First-principles data

According to r2SCAN+rVV10, CsPtI₅ (space group #12) has a crystal density of 5.89 g/cc, a signed distance to the hull of all other phases (positive above) of 31 meV atom⁻¹ and an energy of cohesion of 2.68 eV/atom.

According to r2SCAN, PaWB2 (space group Pnma) has a crystal density of 13.70 g/cc, a signed distance to the hull of all other phases (positive above) of 99 meV atom⁻¹, an energy of cohesion of 7.10 eV/atom and a density of states at the Fermi energy of 0.74 per eV per atom.

At the r2SCAN level, Li₂Ti₄N₅ (space group #12) shows a crystal density of 4.03 g/cc, a signed distance to the hull of all other phases (positive above) of 133 meV atom⁻¹, an energy of cohesion of 5.68 eV/atom and a density of states at the Fermi energy of 0.29 per eV per atom.

At the r2SCAN+rVV10 level, KLiBeF₄ (space group #82) shows a crystal density of 2.12 g/cc and an energy of cohesion of 4.75 eV/atom.

According to r2SCAN, Al₉Si (space group #83) has a crystal density of 2.87 g/cc, a signed distance to the hull of all other phases (positive above) of 60 meV atom⁻¹, an energy of cohesion of 3.64 eV/atom and a density of states at the Fermi energy of 0.37 per eV per atom.

According to r2SCAN, Zn₂GaSbO₆ (space group #146) has a crystal density of 6.51 g/cc, a signed distance to the hull of all other phases (positive above) of 23 meV atom⁻¹ and an energy of cohesion of 4.27 eV/atom.

According to optB86b-vdW, Be(NO₃)₂ (space group #122) has a crystal density of 1.18 g/cc and a signed distance to the hull of all other phases (positive above) of 29 meV atom⁻¹.

According to r2SCAN+rVV10, ZrTi₃Hg₅ (space group #107) has a crystal density of 11.89 g/cc, a signed distance to the hull of all other phases (positive above) of 16 meV atom⁻¹, an energy of cohesion of 2.88 eV/atom and a density of states at the Fermi energy of 0.61 per eV per atom.

At the r2SCAN+D4 level, TaMoSe (space group #129) (no spin) shows a crystal density of 10.64 g/cc and a density of states at the Fermi energy of 0.48 per eV per atom.

According to r2SCAN+rVV10, Na₃Bi₄ (space group #220) has a crystal density of 7.14 g/cc, a signed distance to the hull of all other phases (positive above) of 188 meV atom⁻¹, an energy of cohesion of 2.08 eV/atom and a density of states at the Fermi energy of 0.31 per eV per atom.

At the r2SCAN level, Zr6TcTe2 (space group P-62m) shows a crystal density of 7.63 g/cc, a signed distance to the hull of all other phases (positive above) of 11 meV atom⁻¹, an energy of cohesion of 5.58 eV/atom and a density of states at the Fermi energy of 1.01 per eV per atom.

At the PBE level, SrPtN (space group #123) shows a crystal density of 8.47 g/cc, a signed distance to the hull of all other phases (positive above) of -10 meV atom⁻¹, an energy of cohesion of 4.82 eV/atom and a density of states at the Fermi energy of 0.34 per eV per atom.

According to r2SCAN+rVV10, PtZnSn (space group #216) has a crystal density of 10.88 g/cc, a signed distance to the hull of all other phases (positive above) of 19 meV atom⁻¹, an energy of cohesion of 4.24 eV/atom and a density of states at the Fermi energy of 0.36 per eV per atom.

At the r2SCAN+rVV10 level, CsAuO (space group #139) shows a crystal density of 7.35 g/cc and an energy of cohesion of 3.43 eV/atom. Experimentally, CsAuO (tetragonal, KAgO type, I-4) has a density of 7.21 g/cm³ (X-ray).

At the PBE level, ZrFeSi (space group Pnma) shows a crystal density of 6.51 g/cc, a signed distance to the hull of all other phases (positive above) of -35 meV atom⁻¹, an energy of cohesion of 5.99 eV/atom and a density of states at the Fermi energy of 0.44 per eV per atom.

At the r2SCAN+D3 level, (NF₄)(HF₂) (space group #119) shows a crystal density of 2.12 g/cc and a signed distance to the hull of all other phases (positive above) of 29 meV atom⁻¹.

According to r2SCAN, CsLaHg₄ (space group #191) has a crystal density of 8.90 g/cc, a signed distance to the hull of all other phases (positive above) of 8 meV atom⁻¹, an energy of cohesion of 1.51 eV/atom and a density of states at the Fermi energy of 0.63 per eV per atom.

At the r2SCAN level, NaMg₄AlP₄ (space group #12) shows a crystal density of 2.26 g/cc and an energy of cohesion of 3.25 eV/atom.

According to r2SCAN, Tb2MgPd (space group P4/mmm) has a crystal density of 7.63 g/cc and a density of states at the Fermi energy of 0.55 per eV per atom.

According to r2SCAN+rVV10, SnS (space group #186) has a crystal density of 4.77 g/cc, a signed distance to the hull of all other phases (positive above) of 101 meV atom⁻¹ and an energy of cohesion of 3.69 eV/atom. As measured, SnS (Pnma) has a cohesive energy of 682 kJ/mol, or 3.53 eV per atom (heats of formation). As measured, SnS (herzenbergite, Pnma) has a density of 5.2 g/cm³ (from X-ray cell).

At the r2SCAN level, NaLi₂Cl₃ (space group #36) shows a crystal density of 1.74 g/cc, a signed distance to the hull of all other phases (positive above) of 33 meV atom⁻¹ and an energy of cohesion of 3.40 eV/atom.

At the r2SCAN+rVV10 level, Ca₃MgSi₂ (space group #31) shows a crystal density of 2.22 g/cc, a signed distance to the hull of all other phases (positive above) of 26 meV atom⁻¹ and an energy of cohesion of 3.52 eV/atom.

According to r2SCAN, Hf₃CdB₄ (space group #166) has a crystal density of 11.20 g/cc, an energy of cohesion of 6.43 eV/atom and a density of states at the Fermi energy of 0.316 per eV per atom.

At the r2SCAN level, ilmenite-type TiSnO₃ shows a crystal density of 4.43 g/cc and an energy of cohesion of 5.84 eV/atom.